HSE06 predicts that a Sr3(AsO4)2(01-12) slab [R-3m] (O termination above Sr, O and As, from the bulk band edges) has an electron affinity of 1.41 eV.

r2SCAN+rVV10 predicts that a Ba3Se4I2(110) slab [C2/c] (Ba termination above Se and I, from the bulk band edges) has an electron affinity of 2.26 eV.

r2SCAN gives a SrMg2O3(010) slab [Immm] (SrMg2O3 termination above SrMg2O3, from the bulk band edges) an electron affinity of 0.88 eV.

r2SCAN predicts that the (110) surface of Cs2Al2As2O7 [Imm2] (ending in half a plane of CsO2 over As, from the bulk band edges) has an electron affinity of 1.63 eV.

r2SCAN gives a half-Heusler HfRhSb(110) slab (HfRhSb termination above HfRhSb, from the bulk band edges) an electron affinity of 3.02 eV.

HSE06 gives the (100) surface of ScAlN2 [Pmc21] (ending in AlN over ScN, from the bulk band edges) an electron affinity of 2.56 eV.

HSE06 gives the (102) surface of Ca3MgO4 [Pmmm] (ending in Ca3MgO4 over Ca3MgO4, from the bulk band edges) an electron affinity of -0.52 eV.

r2SCAN+rVV10 gives an α-SeO2(110) slab (a half layer of O termination above Se, from the bulk band edges) an electron affinity of 3.73 eV.

HSE06 predicts that a SrTe3O8(100) slab [P42/m] (a half layer of O termination above O and 2 O, from the bulk band edges) has an electron affinity of 4.41 eV.

HSE06 gives a ZnBe3Te4(100) slab [P-43m] (a half layer of Be termination above 2 Te, from the bulk band edges) an electron affinity of 2.73 eV.

r2SCAN gives the (001) surface of BaBiBS4 [C2/m] (ending in 2 S over B, from the bulk band edges) an electron affinity of 3.71 eV.

r2SCAN gives an Ag2Al2SeS3(110) slab [C2] (Ag termination above S, from the bulk band edges) an electron affinity of 3.77 eV.

r2SCAN gives a Sr2YSbO6(010) slab [P21/c] (O termination above O and SrO, from the bulk band edges) an electron affinity of 1.82 eV.

HSE06 predicts that a MgTeO4(001) slab [P2/c] (O termination above O and MgTe, from the bulk band edges) has an electron affinity of 5.25 eV.

r2SCAN gives the (100) surface of Zn2AlO2N [Cmc21] (ending in ZnO over AlN, from the bulk band edges) an electron affinity of 3.61 eV.

r2SCAN+rVV10 gives a TeSe2(201) slab [C2] (a half layer of Te termination above Se, from the bulk band edges) an electron affinity of 4.32 eV.